Simulation summary

At the r2SCAN+rVV10 level, the cubic NaF(100)/orthorhombic AlInN₂(010) [wurtzite (10-10)] interface shows a work of separation of 0.654 J/m^2, a minimum distance across the interface d_min of 2.27 Å and a dipole-induced potential shift at the interface of -1.75 eV.
According to r2SCAN+rVV10, Fm-3m KCl(100) on Pna21 ZnCl2(010) has a work of separation of 0.404 J/m^2, a minimum distance across the interface d_min of 2.41 Å and a dipole-induced potential shift at the interface of -2.70 eV.
At the r2SCAN+rVV10 level, I23 Bi12GeO20(100) on I-43d Bi4Ge3O12(100), fit 2 shows a work of separation of 0.993 J/m^2, a minimum distance across the interface d_min of 1.82 Å and a dipole-induced potential shift at the interface of -0.895 eV.
At the r2SCAN+rVV10 level, the orthorhombic NaMgF₃(001)/cubic CaF₂(110) interface shows a work of separation of 0.773 J/m^2, a minimum distance across the interface d_min of 2.25 Å and a dipole-induced potential shift at the interface of 0.210 eV.
At the r2SCAN+rVV10 level, Fm-3m SnTe(100) on Fm-3m CaTe(100) shows a work of separation of 0.718 J/m^2, a minimum distance across the interface d_min of 3.20 Å and a dipole-induced potential shift at the interface of 0.537 eV.
According to r2SCAN+rVV10, Fm-3m NaCl(100) on P-4m2 InGaAs2(001) [zincblende (100)] has a work of separation of 0.224 J/m^2, a minimum distance across the interface d_min of 2.61 Å and a dipole-induced potential shift at the interface of -0.703 eV.
At the r2SCAN+rVV10 level, Fm-3m HfC(100) on Pmc21 AlGaN2(100) [wurtzite (11-20)], fit 2 (remark: this method failed a lab check: work of separation) shows a work of separation of 1.37 J/m^2.
According to r2SCAN+rVV10, the cubic LiF(100)/cubic Bi₁₂GeO₂₀(110) interface has a work of separation of 0.368 J/m^2, a minimum distance across the interface d_min of 2.00 Å and a dipole-induced potential shift at the interface of -0.00220 eV.
According to r2SCAN+rVV10, the tetragonal ZnGeAs₂(110)/rhombohedral NaInS₂(101̄4) interface has a work of separation of 0.493 J/m^2, a minimum distance across the interface d_min of 2.40 Å and a dipole-induced potential shift at the interface of 1.23 eV.
According to r2SCAN+rVV10, Im-3m W(100) on Fm-3m TaN(100) has a work of separation of 6.41 J/m^2, a minimum distance across the interface d_min of 2.14 Å and an interfacial contact potential of 1.10 eV.
According to r2SCAN+rVV10, the orthorhombic BaCeO₃(001)/cubic AlSb(110) interface has a work of separation of 1.77 J/m^2, a minimum distance across the interface d_min of 1.76 Å and a dipole-induced potential shift at the interface of -1.80 eV.
At the r2SCAN+rVV10 level, the orthorhombic Ga(111)/cubic LiH(100) interface (remark: this method failed a lab check: work of separation) shows a work of separation of 0.608 J/m^2.
According to r2SCAN+rVV10, the orthorhombic PbO(100)/monoclinic SnNb₂O₆(100) interface has a work of separation of 0.288 J/m^2, a minimum distance across the interface d_min of 3.58 Å and a dipole-induced potential shift at the interface of -0.218 eV.
According to r2SCAN+rVV10, the tetragonal Pt₃Ge(112)/orthorhombic YFeO₃(001) interface (remark: this method failed a lab check: work of separation) has a work of separation of 1.63 J/m^2.
At the r2SCAN+rVV10 level, the tetragonal CdGeAs₂(110)/tetragonal CdSiAs₂(110) interface shows a work of separation of 1.48 J/m^2, a minimum distance across the interface d_min of 2.35 Å and a dipole-induced potential shift at the interface of -0.00512 eV.
According to r2SCAN+rVV10, Ni(001) bonded to Y₂Si₂O₇(110) (remark: this method failed a lab check: a work of adhesion's change between two substrates) has a work of separation of 1.34 J/m^2, a min(W_sep, 2γ_metal) of 1.34 J/m^2 and a contact angle of 123 °.
According to r2SCAN+rVV10, the cubic ErSb(100)/cubic SrS(100) interface, lattice match 2 (remark: this method failed a lab check: work of separation) has a work of separation of 0.444 J/m^2.
According to r2SCAN+rVV10, the hexagonal CuAlO₂(101̄0)/cubic KMnF₃(100) interface has a work of separation of 1.04 J/m^2, a minimum distance across the interface d_min of 1.84 Å and a dipole-induced potential shift at the interface of 1.98 eV.
At the r2SCAN+rVV10 level, the cubic PbSe(110)/tetragonal CuAlTe₂(110) interface shows a work of separation of 0.885 J/m^2, a minimum distance across the interface d_min of 2.38 Å and a dipole-induced potential shift at the interface of -0.720 eV.
According to r2SCAN+rVV10, the tetragonal ZnF₂(101)/monoclinic ZrO₂(110) interface has a work of separation of 1.50 J/m^2, a minimum distance across the interface d_min of 1.88 Å and a dipole-induced potential shift at the interface of 1.29 eV.
At the r2SCAN+rVV10 level, the orthorhombic Ca₂Si(100)/orthorhombic SrSi₆N₈(100) interface, lattice match 2 shows a work of separation of 2.15 J/m^2, a minimum distance across the interface d_min of 1.87 Å and a dipole-induced potential shift at the interface of -1.98 eV.
According to r2SCAN+rVV10, the W(100) (Im3̄m)/tetragonal MoSi₂(001) interface, lattice match 2 has a work of separation of 5.93 J/m^2, a minimum distance across the interface d_min of 2.66 Å and an interfacial contact potential of -0.354 eV.
According to r2SCAN+rVV10, Fm-3m SrF2(111) on R-3c Al2O3(0001) has a work of separation of 1.08 J/m^2, a minimum distance across the interface d_min of 1.77 Å and a dipole-induced potential shift at the interface of -0.307 eV.
According to r2SCAN+rVV10, the tetragonal In(110)/orthorhombic Bi₂S₃(100) interface (remark: this method failed a lab check: work of separation) has a work of separation of 0.469 J/m^2.